First-principles data

| compound | system | method | remark | thermochemical threshold energy at 0 K [eV] |
|---|---|---|---|---|
| gas-phase DEA pathway of RhCl(CO)2 with RhCl(CO)⁻ as the ionic fragment and CO as the neutral fragment | - | CCSD(T)//ωB97X-D3(BJ) | not checked against measurements | -0.99 |
| polar dissociation of an isolated TaOCl2 molecule to TaCl2⁺ and O⁻ by electron impact | - | PBE0-D3(BJ)//ωB97X-D3(BJ) | not checked against measurements | 14.29 |
| gas-phase reaction e + NO2 → NO + O⁺ + 2e | - | PBE0-D3(BJ)//ωB97X-D3(BJ) | not checked against measurements | 17.20 |
| gas-phase dissociative ionization e⁻ + TaF4(OiPr) → TaF3(OiPr) + F⁺ + 2 e⁻ | - | ωB97M-V//ωB97X-D3(BJ) | not checked against measurements | 23.48 |
| gas-phase CF3⁺ production via e⁻ + C2HF5 → CF3⁺ + CHF2 + 2e⁻ | parent molecule: pentafluoroethane | PBE0-D3(BJ)//ωB97X-D3(BJ) | - | 12.93 |
| gas-phase dissociative ionization e⁻ + Rh(acac)(C4H6) → Rh(acac) + 1,3-C4H6⁺ + 2 e⁻ | acac: acetylacetonato, ligand: butadiene | PBE0-D3(BJ)//ωB97X-D3(BJ) | not checked against measurements; a ground state's spin is unsure | 11.79 |
| gas-phase dissociative electron attachment e⁻ + Me2CO → CH3CO⁻ + CH3 | parent molecule: acetone | ωB97M-V//ωB97X-D3(BJ) | not checked against measurements | 3.20 |
| gas-phase dissociative ionization e⁻ + SiEt(OMe)2 → SiEt(OMe) + OCH3⁺ (rearranged) + 2 e⁻ | - | ωB97M-V//ωB97X-D3(BJ) | not checked against measurements | 10.35 |
| the gas-phase ion-pair formation e⁻ + CHFCl2 → CFCl2⁺ + H⁻ + e⁻ | - | PBE0-D3(BJ)//ωB97X-D3(BJ) | not checked against measurements | 11.57 |
| gas-phase dissociative electron attachment e⁻ + triaz → (CH3)2CHNN + NiPr⁻ | parent molecule: the neutral radical of the 1,3-diisopropyltriazenido ligand | B2GP-PLYP-D3(BJ)//ωB97X-D3(BJ) | not checked against measurements | 1.28 |
| the gas-phase ion-pair formation e⁻ + W(CO)5(OH2) → W(CO)5⁻ + H2O⁺ + e⁻ | - | PBE0-D3(BJ)//ωB97X-D3(BJ) | not checked against measurements | 11.04 |
| polar dissociation of an isolated ICl2 molecule to ICl⁺ and Cl⁻ by electron impact | - | r²SCAN-D4//ωB97X-D3(BJ) | not checked against measurements | 7.55 |
| the gas-phase dissociative ionization e⁻ + B(SiH3)3 → B(SiH3)2⁺ + SiH3 + 2 e⁻ | - | PBE0-D3(BJ)//ωB97X-D3(BJ) | not checked against measurements | 10.77 |
| electron-impact cracking of CF3OCF=CF2 gas to CF2OCFCF2⁺ + F + 2e⁻ | parent molecule: perfluoro(methyl vinyl ether) | CCSD(T)//ωB97X-D3(BJ) | - | 13.53 |
| reaction N2O(g) + e⁻ → N⁺(g) + NO⁻(g) + e⁻ | parent molecule: nitrous oxide | ωB97M-V//ωB97X-D3(BJ) | not checked against measurements | 19.29 |
| gas-phase dissociative ionization e⁻ + TaF4(NHMe) → TaF3(NHMe) + F⁺ + 2 e⁻ | - | PBE0-D3(BJ)//ωB97X-D3(BJ) | not checked against measurements | 23.59 |
| gas-phase dissociative electron attachment e⁻ + SiMe2Br → SiMeBr⁻ + CH3 | - | r²SCAN-D4//ωB97X-D3(BJ) | not checked against measurements | 1.33 |
| gas-phase dissociative ionization e⁻ + SiMe2(vinyl) → SiMe(vinyl) + CH3⁺ + 2 e⁻ | - | r²SCAN-D4//ωB97X-D3(BJ) | not checked against measurements | 12.92 |
| gas-phase dissociative ionization e⁻ + Ru(cod)(CO)2 → Ru(CO)2 + cod⁺ + 2 e⁻ | cod: 1,5-cyclooctadiene | r²SCAN-D4//ωB97X-D3(BJ) | not checked against measurements | 11.14 |
| gas-phase reaction e + BF2Br → BF2 + Br⁺ + 2e | - | ωB97M-V//ωB97X-D3(BJ) | not checked against measurements | 16.12 |
| gas-phase dissociative ionization e⁻ + Sn(tBu)(NMe2)2 → Sn(NMe2)2 + tBu⁺ + 2 e⁻ | - | B2GP-PLYP-D3(BJ)//ωB97X-D3(BJ) | not checked against measurements | 7.24 |
| gas-phase dissociative electron attachment e⁻ + GaMe2Cl → GaMeCl⁻ + CH3 | - | CCSD(T)//ωB97X-D3(BJ) | not checked against measurements | 1.31 |
| the gas-phase dissociative ionization e⁻ + Pt(MeCp)Me3 → Pt(MeCp)Me2 + CH3⁺ + 2 e⁻ | - | PBE0-D3(BJ)//ωB97X-D3(BJ) | not checked against measurements | 12.16 |
| the gas-phase dissociative ionization e⁻ + TaFCl → TaCl + F⁺ + 2 e⁻ | - | ωB97M-V//ωB97X-D3(BJ) | not checked against measurements; includes a large, rough spin-orbit shift; a ground state's spin is unsure | 23.88 |